According to r²SCAN+rVV10, amorphous Sb40Se60 (remark: a learned potential made the glass) has a density of 5.209 g/cm³, a Young's modulus of 18.2 GPa, a mean coordination of 2.54, a mean bond length of 2.641 Å and a formation energy of -0.195 eV/atom. At the DFT (r2SCAN) level, Hf28.2Lu6.2O65.6 glass (remark: a learned potential made the glass) shows a static dielectric constant of 19.0. According to r²SCAN+rVV10, germanium-antimony-selenium glass (10 at.% Ge, 46 at.% Sb and 44 at.% Se) (remark: a learned potential made the glass) has a density of 5.351 g/cm³, a Young's modulus of 23.9 GPa, a mean coordination of 2.75, a mean bond length of 2.668 Å and a formation energy of -0.0888 eV/atom. According to r²SCAN+rVV10, amorphous Si53B47 oxide (remark: a learned potential made the glass) has a density of 2.016 g/cm³, a Young's modulus of 36.3 GPa, a mean coordination of the cations of 3.52, a mean bond length of 1.518 Å and a formation energy of -2.78 eV/atom. According to r²SCAN with HSE06's shift, Ge3Te2S5 glass (remark: a learned potential made the glass) has a refractive index at 1550 nm of 2.483. At the r²SCAN+rVV10 level, germanium-tellurium-sulfur glass (33 at.% Ge, 29 at.% Te and 38 at.% S) (remark: a learned potential made the glass) shows a density of 4.079 g/cm³, a Young's modulus of 20.7 GPa, a mean coordination of 2.67, a mean bond length of 2.416 Å and a formation energy of -0.136 eV/atom. At the DFT (r2SCAN) level, Hf27Lu7.6O65.4 glass (remark: a learned potential made the glass) shows a static dielectric constant of 17.2. According to r²SCAN+rVV10, IGZO glass (Zn:In:Ga = 46:32:22) (remark: a learned potential made the glass) has a density of 5.963 g/cm³, a Young's modulus of 101 GPa, a mean coordination of the cations of 4.70, a mean bond length of 2.033 Å and a formation energy of -1.73 eV/atom.